Q: What does ωB97X-D3(BJ) give for the gas-phase protolysis Rh(C2H4)2Cp + PH₃ → Rh(C₂H₄)₂(PH₂) + CpH?
A: The activation entropy ΔS‡ at 298 K and 1 bar for the singlet pathway from isolated reactants is -157.8 J/(mol K) and the ZPE correction to the singlet barrier height measured from the isolated reactants is -3.3 kJ/mol.

Task: estimate the HSE06+rVV10 on r²SCAN+rVV10 geometries result for 1T-ZrS₂ monolayer, free-standing, with one top-side S point vacancy and one Cd atom (landing site when arriving from above, periodic 47-atom sheet) (remark: the spin state depends on the k-mesh).
Answer: highest occupied level relative to vacuum on the atom side -5.01 eV and LUMO energy relative to the vacuum level on the atom's side -4.75 eV

Q: What does PBEsol give for a triangular 15-atom Ir island on the (111) surface of Ir (Fm-3m) (unreconstructed, one layer high on the crystal's own sites, 6×6 cell, bounded by A steps (square microfacets))?
A: The vacuum work function is 5.23 eV.

Task: estimate the PBE0-D3(BJ) on r²SCAN+rVV10 geometries result for one triplet O2 molecule in amorphous phase of MgAl₂O₄ (at one cell's bottleneck, in a ring of 4 Al, 1 Mg and 5 O atoms, centred 1.93 Å from the nearest atom of the undisturbed glass, closest contact O to Al 2.22 Å) (remark: not checked against measurements; a learned potential made the glass; bonds of the glass change; the search can miss sites where the gas takes an electron or reacts; for the intact gas, which may also react with the glass; the gas is partly an ion, which semilocal DFT favours; some of the gas's spin passes to the glass; one of the path's saddles is unconfirmed, so the barrier may be too low; a lower path may be missing).
Answer: permeation barrier (highest point on the lowest-barrier path through the glass, relative to the free gas) 4.75 eV and energy barrier for diffusion along the easiest path through the glass (highest point minus lowest-energy site) 3.12 eV

Q: What does r²SCAN ΔSCF on r²SCAN+rVV10 geometries give for a C atom (in C2H6Ga; bonded to 3 H and Ga; one of 2 alike) of the adsorbed product of the step O-H* + GaMe3 → O-GaMe2* + CH4 on Si(100)-(2×1) slab with one OH at the same end of every dimer in a row and one H at the opposite end (areal coverage of 0.85 per square nanometer) (remark: its lab check passed, but had no case like this; the surface is metastable, as it has a lower form; the product may have lower forms)?
A: The C 1s binding energy (referenced to the vacuum level of the adsorbate-free surface, calibrated to one measured line) is 288.33 eV.

Task: estimate the PBEsol ΔSCF on r²SCAN+rVV10 geometries result for a Br atom (bonded to Ge of the surface; one of 2 alike) of reacted Br2 (split into 2 × Br (on Ge)) on bare (100)-oriented germanium surface with asymmetric dimers in a primitive (2×2) pattern (areal coverage of 0.78 per square nanometer) (remark: its lab check passed, but had no case like this; other products may be lower).
Answer: Br 3d5/2 binding energy (referenced to the vacuum level of the adsorbate-free surface, calibrated to one measured line) 73.37 eV

Q: What does LDA give for the P21/c monoclinic phase of HfO₂ with Sc dopants at 6.25% of cation sites and charge-neutralizing O vacancies at 1.56% of sites (epitaxially strained to the (111) plane of the polar phase at -2% biaxial strain, in its own lowest-energy orientation, single Hf₃₀Sc₂O₆₃ SQS) (remark: not checked against measurements; the monoclinic phase is strongly distorted)?
A: The total energy difference with respect to the Pca2_1 ferroelectric film is 14.5 meV per formula unit.

Task: estimate the PBEsol ΔSCF on r²SCAN+rVV10 geometries result for an N atom (bonded to 2 H and N, and to Si of the surface) of intact adsorbed N2H4 on F-terminated α-cristobalite SiO₂(101) (4.9 F/nm²) (areal coverage of 0.61 per square nanometer) (remark: its lab check passed, but had no case like this).
Answer: N 1s binding energy (referenced to the vacuum level of the adsorbate-free surface, calibrated to one measured line) 407.99 eV

Q: What does r²SCAN ΔSCF on r²SCAN+rVV10 geometries give for an N atom (bonded to 2 C and Si, and to Ta of the surface) of intact adsorbed SiMe3(NMe2) on a-Ta₂O₅ (4.7 OH/nm²) (areal coverage of 0.79 per square nanometer) (remark: its lab check passed, but had no case like this; one small patch, and a learned potential made the glass; the surface is metastable, as it has a lower form; at best metastable, as a reacted form is lower)?
A: The N 1s binding energy (referenced to the vacuum level of the adsorbate-free surface, calibrated to one measured line) is 403.41 eV.

Q: What does r²SCAN ΔSCF on r²SCAN+rVV10 geometries give for a C atom (bonded to 3 H and N; one of 8 alike) of intact adsorbed Zr(NMe2)4 on bare amorphous InGaZnO4 (coverage 0.86 per nm²) (remark: not checked against measurements; one small patch, and a learned potential made the glass; partly dissociated, with a bond stretched by over 18%)?
A: The ΔEB C 1s relative to Zr(NMe2)4 in the gas phase, C with 3 H and N neighbours, averaged over 8 atoms is 0.38 eV, the initial-state part of the C 1s shift (relative to C bonded to 3 H and N in gaseous Zr(NMe2)4, a mean over 8 such atoms) is 1.49 eV and the core-hole screening (final-state) term of the C 1s binding energy shift w.r.t. C with 3 H and one N neighbors in gas-phase TDMAZ, a mean over 8 such atoms is -1.11 eV.

Task: estimate the harmonic transition-state theory on optB88-vdW//rev-vdW-DF2 result for the reaction Pt(CH3)3(Cp)* + O* → Pt(CH3)3* + cyclo[CH(O)CHCHCHCH]* on Pt(111) (remark: the same calculation in rev-vdW-DF2 missed its lab check on barriers; only an estimate, as no saddle converged).
Answer: log10 of the forward reaction rate per site in s⁻¹ at unit coverages and 200 °C 8.3, log10 of the forward reaction rate per site in s⁻¹ at unit coverages and 300 °C 9.3, log10 of the forward reaction rate per site in s⁻¹ at unit coverages and 400 °C 10.0 and 300 °C reverse rate constant per site at unit coverages, log10(k/s⁻¹) -8.9

Task: estimate the r²SCAN result for Liᵢ migration in Zr (P6₃/mmc, no. 194).
Answer: magnetic moment of Li in the lowest-energy state 0 Bohr magnetons, relaxation volume in the lowest-energy state 13.3 Å³ and minimum Li-Zr distance in the ground state 2.33 Å

Q: What does r²SCAN give for a substrate-free layer, 1.24 nm thick, parallel to the (111) plane of Cu (Fm3̄m, no. 225) (thickness: 6 atomic layers, adsorbate: Cl (ordered, top side only), coverage: 9 atoms/nm²)?
A: The relaxed interlayer spacing d_1,2 (layers numbered from the top) is 2.040 Å, the relaxed interlayer spacing d_2,3 (layers numbered from the top) is 2.076 Å and the relaxed interlayer spacing d_3,4 (layers numbered from the top) is 2.075 Å.

Q: What does r²SCAN on HSE06 geometries give for In on Sn's site next to In on Sn's site in rutile SnO2 (P42/mnm) (charge 0, spin 1, about Cs symmetry, nucleus: Sn with 6 O at 2.01 to 2.16 Å, 5.13 Å from the atom with the most spin)?
A: The net spin within the atom's Voronoi cell is -0.007 electrons.

Q: What does harmonic transition-state theory on rev-vdW-DF2 give for IrCl(CO)₃(ad) → Ir(CO)₃(ad) + Cl(ad) on Al/Ir-terminated IrAl(110) precovered with C₂H₅ at 3.9 × 10¹⁴ cm⁻² (periodic surface cell of 1.02 square nanometres) (remark: this method missed its lab check on clean surfaces' barriers; the saddle has no imaginary mode on a rigid slab; may be too fast, as any rise to the separated fragments isn't counted)?
A: The log10(kf/s⁻¹) at 200 °C is 8.9, the log10(kf/s⁻¹) at 300 °C is 9.5 and the log10(kf/s⁻¹) at 400 °C is 10.0.

Task: estimate the LAK on r²SCAN geometries result for a Ga atom (bonded to 4 O; 3.99 Å from the defect) at interstitial H (charge +1; as a hydroxyl; nearest metals Zn at 2.2 Å, Ga at 2.5 Å, Zn at 2.5 Å, Zn at 2.9 Å and Ga at 3.0 Å) in amorphous gallium-zinc oxide (1:2 Ga:Zn) (remark: such values missed their lab check; a learned potential made the glass).
Answer: quadrupole interaction constant C_Q of the ⁷¹Ga nucleus -12.9 MHz

Q: What does LAK on r²SCAN geometries give for an In atom (bonded to 5 O; 3.05 Å from the defect) at an O vacancy holding one H (charge -1; as H on metal; the missing O was bonded to 1 In, 1 Ga and 2 Zn; nearest metals Zn at 1.6 Å, Ga at 1.7 Å, Zn at 2.0 Å, In at 2.6 Å and Zn at 3.2 Å) in amorphous In-Ga-Zn oxide (In:Ga:Zn = 4:2:3) (remark: such values missed their lab check, which had only other elements; a learned potential made the glass; it may ionize in a larger cell; metals trap two of the electrons, and in HSE06 such forms are almost never as stable as charge +1)?
A: The QCC C_Q for In-115 is 200 MHz.

Task: estimate the PBEsol result for a single F adatom on the Au(111) surface (remark: not checked against measurements).
Answer: adatom adsorption energy, E_ads = E(slab+atom) − E(slab) − E(atom) -3.184 eV

Q: What does r²SCAN ΔSCF on r²SCAN+rVV10 geometries give for a C atom (in C9H24HfN3; bonded to 3 H and N; C-N 1.45 Å) of the adsorbed product of the step O-H* + Hf(NEtMe)4 → O-Hf(NEtMe)3* + HNEtMe on hydroxylated bixbyite In2O3(111), with 3.4 bridging OH per nm² (coverage 0.56 per nm²) (remark: not checked against measurements; the product may have lower forms)?
A: The C 1s core-level shift (CLS) vs. C bonded to 3 H and N in gas-phase TEMAH, averaged over 4 such atoms is -1.28 eV, the initial-state C 1s chemical shift relative to C bonded to 3 H and N in gaseous Hf(NEtMe)4, averaged over 4 such sites is -0.58 eV and the C 1s core-level shift, final-state (screening) term, referenced to the average over 4 C bound to 3 H and N in gaseous TEMAH is -0.70 eV.

Task: estimate the r²SCAN+rVV10//rev-vdW-DF2 result for the elementary step hfac* + NH₃* → H(hfac)* + NH₂* over Rh(100) (Hhfac: hexafluoroacetylacetone (enol), hfac: hexafluoroacetylacetonate) (remark: not checked against measurements).
Answer: ΔE of reaction with adsorbates at infinite separation -0.22 eV

Q: What does r²SCAN give for an added nitrogen atom in amorphous Ti₃₅Si₂₂N₄₃ (averaged over cells) (remark: not checked against measurements; a most stable site has a host atom moved to another place, and a lower one may have been missed; a learned potential made the glass)?
A: The ZPE correction to the solution energy at the lowest-energy site, relative to gaseous N₂ is 0.04 eV.

Q: What does B3LYP-D4/C-PCM give for the second intermediate species formed when an aqueous HF₂⁻ ion breaks the indium–oxygen bond of the In₂O₃ model compound In(OH)F(H₂O)-OIn(OH)₂(H₂O) (3 further explicit waters, etchant at 1 mol/L, a path on which the metal first binds the new group; at this point: with the bond whole and a new group other than water on the metal)?
A: The In–O distance to the leaving group is 2.162 Å.

Task: estimate the ωB97X-D3(BJ) result for the bimolecular gas-phase abstraction step OH + Ti(CH₃)Cl₃ → H₂O + Ti(CH₂)Cl₃.
Answer: Hirshfeld stockholder charge on the first product's titanium atom 0.43 e, O-H bond length in the second product (bond formed by the reaction) 0.96 Å, MBO of the newly formed O–H bond in product 2 1.00 and Hirshfeld (stockholder) charge on the second product's O atom -0.33 e

Task: estimate the r²SCAN result for an O atom (bonded to 3 In and 1 Zn at 2.03 to 2.20 Å) in amorphous In-Ga-Zn-O (In:Ga:Zn = 5:1:6) (defect-free, melt-quenched sample 5) (remark: such values missed their lab check; a learned potential made the glass).
Answer: ¹⁷O quadrupolar coupling constant C_Q 1.80 MHz and quadrupolar asymmetry parameter ηQ 0.06